Calculated properties

## Y3Si6N11 (P4bm)
hybrid DFT (HSE06) results
atomic volume: 12 Å³ per atom